DFT results

Li3Ba2F7 (P-421m); DFT-HSE06; computed band gap 8.70 eV
tetragonal calcium copper nitride (Ca2CuN2) (I4/mmm); DFT-r2SCAN; computed band gap 0.00 eV